Relaxed structures from a DFT study of one He atom on free-standing graphene with a four-atom hole (one C and its three neighbours)

They can include metastable forms, forms that only their symmetry keeps from distorting, and reference structures, such as a clean host or a free molecule. Many lattices were held, and may come from another functional. Learned potentials proposed many of the starting structures, and made any amorphous part.

A sheet (68 C and 1 He atoms, net moment 1 μB), relaxed in r2SCAN+rVV10:
69
Lattice="14.7365 0 0 -7.3683 12.7622 0 0 0 14" pbc="T T F"
C 2.084 1.205 4.385
C 12.648 1.206 4.385
C 4.805 1.391 4.385
C 7.368 1.416 4.385
C 9.931 1.391 4.386
C 3.497 2.019 4.385
C 11.239 2.019 4.385
C -0.872 2.081 4.385
C 0.868 2.079 4.385
C 6.092 2.11 4.385
C 8.642 2.111 4.385
C -1.165 3.493 4.386
C 1.164 3.496 4.386
C 3.607 3.466 4.386
C 6.119 3.533 4.385
C 8.616 3.534 4.385
C 11.128 3.466 4.385
C -2.408 4.205 4.386
C 2.407 4.204 4.386
C 4.874 4.222 4.385
C 9.862 4.223 4.385
C 0.001 4.283 4.386
C 7.368 4.254 4.385
C -2.446 5.649 4.386
C 2.446 5.65 4.386
C 0 5.677 4.386
C 4.91 5.674 4.386
C 7.368 5.696 4.385
C 9.826 5.673 4.385
C -3.682 6.382 4.386
C -1.232 6.379 4.386
C 1.233 6.379 4.386
C 3.682 6.382 4.386
C 6.149 6.431 4.386
C 8.587 6.432 4.386
C -3.698 7.819 4.386
C -1.231 7.795 4.386
C 1.233 7.796 4.386
C 3.699 7.819 4.386
C 6.17 7.906 4.386
C 8.566 7.906 4.386
C -2.458 8.504 4.386
C 0.001 8.507 4.386
C 2.46 8.504 4.386
C -4.93 8.576 4.386
C 4.931 8.576 4.386
C 7.368 8.725 4.386
C -2.449 9.922 4.385
C 0.002 9.931 4.386
C 2.452 9.924 4.386
C -4.923 10.007 4.385
C 4.923 10.006 4.385
C 7.367 10.356 4.385
C -3.657 10.619 4.385
C -1.226 10.639 4.386
C 1.228 10.64 4.386
C 3.659 10.619 4.386
C -5.998 10.975 4.385
C 6.002 10.972 4.384
C -3.759 12.022 4.385
C 3.761 12.025 4.385
C -1.252 12.056 4.386
C 1.253 12.056 4.386
C -5.135 12.469 4.385
C 5.131 12.476 4.383
C -2.524 12.744 4.385
C 2.523 12.745 4.386
C 0 12.759 4.386
He 5.595 11.743 9.617

A sheet (68 C and 1 He atoms, net moment 1 μB), relaxed in r2SCAN+rVV10:
69
Lattice="14.7365 0 0 -7.3683 12.7622 0 0 0 14" pbc="T T F"
C 2.083 1.205 5.723
C 12.648 1.206 5.723
C 4.805 1.391 5.723
C 7.368 1.416 5.723
C 9.931 1.392 5.723
C 3.497 2.019 5.723
C 11.239 2.019 5.723
C -0.872 2.081 5.723
C 0.868 2.079 5.723
C 6.092 2.11 5.723
C 8.642 2.111 5.722
C -1.165 3.492 5.723
C 1.164 3.496 5.724
C 3.607 3.466 5.723
C 6.119 3.533 5.722
C 8.616 3.534 5.722
C 11.129 3.466 5.723
C -2.408 4.205 5.723
C 2.407 4.204 5.723
C 4.874 4.222 5.723
C 9.862 4.223 5.722
C 0.001 4.283 5.724
C 7.368 4.254 5.722
C -2.446 5.649 5.724
C 2.446 5.65 5.724
C 0 5.677 5.724
C 4.91 5.674 5.723
C 7.368 5.697 5.722
C 9.826 5.674 5.723
C -3.682 6.382 5.723
C -1.232 6.379 5.724
C 1.233 6.379 5.724
C 3.682 6.382 5.723
C 6.149 6.43 5.722
C 8.587 6.432 5.723
C -3.699 7.819 5.724
C -1.231 7.795 5.724
C 1.233 7.796 5.724
C 3.699 7.819 5.723
C 6.17 7.906 5.723
C 8.566 7.906 5.723
C -2.458 8.505 5.724
C 0.001 8.507 5.725
C 2.46 8.505 5.724
C -4.93 8.576 5.723
C 4.931 8.576 5.723
C 7.368 8.725 5.723
C -2.449 9.922 5.724
C 0.002 9.931 5.724
C 2.452 9.924 5.724
C -4.923 10.007 5.724
C 4.923 10.006 5.723
C 7.367 10.356 5.723
C -3.657 10.62 5.724
C -1.226 10.639 5.724
C 1.228 10.64 5.724
C 3.66 10.619 5.723
C -5.998 10.975 5.723
C 6.002 10.972 5.723
C -3.759 12.022 5.724
C 3.762 12.025 5.723
C -1.252 12.056 5.724
C 1.253 12.057 5.723
C -5.135 12.469 5.723
C 5.131 12.477 5.723
C -2.524 12.744 5.723
C 2.523 12.745 5.723
C 0 12.76 5.723
He 7.358 12.732 8.278

A sheet (68 C and 1 He atoms, net moment 1 μB), relaxed in r2SCAN+rVV10:
69
Lattice="14.7365 0 0 -7.3683 12.7622 0 0 0 14" pbc="T T F"
He -7.362 12.758 5.73
C 2.083 1.204 8.269
C 12.648 1.205 8.269
C 4.804 1.39 8.269
C 7.368 1.414 8.269
C 9.931 1.39 8.27
C 3.497 2.018 8.269
C 11.239 2.018 8.27
C -0.872 2.08 8.269
C 0.868 2.077 8.269
C 6.092 2.109 8.27
C 8.642 2.11 8.27
C -1.165 3.491 8.269
C 1.164 3.495 8.269
C 3.607 3.465 8.27
C 6.119 3.532 8.27
C 8.616 3.532 8.27
C 11.129 3.465 8.269
C -2.408 4.203 8.269
C 2.407 4.203 8.269
C 4.874 4.221 8.27
C 9.862 4.221 8.27
C 0.001 4.282 8.269
C 7.368 4.253 8.27
C -2.446 5.648 8.269
C 2.446 5.649 8.269
C 0 5.676 8.269
C 4.909 5.673 8.27
C 7.368 5.695 8.27
C 9.826 5.673 8.27
C -3.682 6.381 8.269
C -1.232 6.378 8.269
C 1.233 6.378 8.269
C 3.683 6.381 8.269
C 6.149 6.429 8.27
C 8.587 6.43 8.27
C -3.698 7.818 8.269
C -1.231 7.794 8.268
C 1.233 7.795 8.268
C 3.699 7.818 8.269
C 6.17 7.905 8.27
C 8.566 7.905 8.27
C -2.458 8.503 8.268
C 0.001 8.506 8.268
C 2.46 8.503 8.269
C -4.93 8.575 8.269
C 4.931 8.574 8.269
C 7.368 8.724 8.269
C -2.449 9.921 8.268
C 0.002 9.93 8.268
C 2.452 9.923 8.269
C -4.923 10.006 8.269
C 4.923 10.005 8.269
C 7.367 10.355 8.269
C -3.657 10.618 8.269
C -1.226 10.638 8.268
C 1.228 10.639 8.269
C 3.659 10.618 8.269
C -5.998 10.974 8.269
C 6.002 10.97 8.269
C -3.759 12.021 8.269
C 3.761 12.024 8.269
C -1.252 12.055 8.269
C 1.253 12.055 8.269
C -5.135 12.468 8.269
C 5.131 12.476 8.269
C -2.524 12.743 8.269
C 2.523 12.744 8.269
C 0 12.759 8.269
